DFT results

crystal & space group & case & functional & energy of formation [eV/atom] & observed \\
\hline
RbNb3Sn2Bi2 & R-3m & - & r²SCAN & -0.2 & - \\
Rb2Te3 & Pnma & - & r²SCAN & -0.9 & - \\
Zn7Ti & Fm-3m & - & r²SCAN & -0.1 & - \\
NbCuBr3Cl3 & R3 & - & r2SCAN+D4 & -1.1 & - \\
CuLuS2 & P21/c & - & r2SCAN+rVV10 & -1.5 & - \\
W2O5Cl2 & Cmm2 & - & r2SCAN+D4 & -2.0 & - \\
LaLuBi2O6 & R3 & - & r2SCAN+D4 & -2.5 & - \\
Cd2B5O9I·H2O & P1 & - & PBEsol & -1.9 & - \\
In4Se5 & P3m1 & - & HSE06+D3 & -0.5 & - \\
AlNaSi2O6 & P43212 & - & r²SCAN & -3.0 & Na2Al2Si4O12 (phase not stated): formation enthalpy -1452.7 kcal/mol (298 K, crystalline, not glass) \\
Ti2BaO5 & C2 & - & r²SCAN & -3.4 & - \\
Cd2Hg2Na11 & C222 & - & r²SCAN & -0.1 & - \\
Pb4SBr6 & Imm2 & - & r2SCAN+rVV10 & -1.0 & - \\
InMg2Li & Pmmn & - & PBE & -0.2 & - \\
Cd3Sr2P & P-3m1 & - & r²SCAN & -0.6 & - \\
BeNaBO3 & C2/m & - & r2SCAN+rVV10 & -2.6 & - \\
BeP2O4F4 & C2/c & - & r²SCAN & -2.8 & - \\
Rh2Sn & Pnma & - & r²SCAN & -0.4 & - \\
CaKIBr2 & Cmcm & - & r2SCAN+rVV10 & -2.1 & - \\
ReP3 & Pnma & - & r²SCAN & -0.4 & - \\
GaHgF4 & P-1 & - & r²SCAN & -2.4 & - \\
Zr2Pb2C & P-3m1 & - & r2SCAN+rVV10 & -0.5 & - \\
Ta2SrCl12 & I-42d & non-spin-polarized & r2SCAN+rVV10 & -1.9 & - \\
TlNa2 & I4/mmm & - & r²SCAN & -0.1 & - \\
AgI2Br2 & R-3m & - & vdW-DF3-opt2 & -0.1 & - \\
VLi2O3 & C2/m & - & r2SCAN+U & -2.5 & - \\
Lu2CBr2 & R-3m & - & HSE06+D3 & -1.5 & - \\
In3Pd4Y & Im-3m & - & r²SCAN & -0.7 & - \\
GaSI & Pca21 & - & HSE06+D3 & -0.7 & - \\
BeRu3 & P4/mmm & - & r²SCAN & -0.1 & - \\
Mg6SbPN2 & Fm-3m & - & r²SCAN & -0.8 & - \\
InCsSb & P4/nmm & - & r2SCAN+rVV10 & -0.5 & - \\